First-principles data

DFT-PBEsol predicts that Ni4MgSi (space group P-6m2) (at 10 GPa) has a calculated band gap of 0.00 eV.

DFT (LDA) predicts that Ru7Co (space group Amm2) (+1% uniaxial strain along [001], other dimensions held) has a calculated band gap of 0.00 eV.

PET-MAD-S 1.6 (machine-learned potential) gives FeB-type HfSi (-2% isotropic strain within the (001) plane) an energy relative to the unstrained cell of 13.81 meV/atom and a mean in-plane stress, positive in tension of -6.831 GPa.

r2SCAN+D3(BJ) predicts that MgSn3O4 (space group P4mm) (on the lattice of CdSn3O4) has a hole mass (harmonic mean over directions) of 1.166 m_e.

DFT-PBEsol gives an isolated sheet of PbMgO₂ (in-plane strain: +1%, biaxial) a calculated band gap of 1.92 eV.

optB88-vdW gives AlGaAsSb (space group P3m1, trigonal) a bulk modulus of 54 GPa.

DFT-r2SCAN predicts that NiCoRu (space group C2/m, monoclinic) (uniaxial strain ε = -1.5% along [010]) has a net magnetic moment of 0.96 μB per atom.

DFT-PBE predicts that Ta5Al2C3 (space group R-3m) has a volume of 13.8 Å³ per atom.